Computed values

| crystal | space group | case | functional | remark | formation energy [eV] |
|---|---|---|---|---|---|
| triclinic Pb<sub>3</sub>SnS<sub>4</sub> | P-1, no. 2 | point defect S<sub>Sn</sub><sup>×</sup>, 32-atom cell, μ<sub>i</sub> = μ<sub>i</sub>(pure element) | optB88-vdW | doubtful: it includes the strain energy of another functional's geometry | 2.27 |
| ScCu2Si2 | I4/mmm | neutral Si vacancy, 25-atom cell, from the pure elements | PBEsol | - | 2.00 |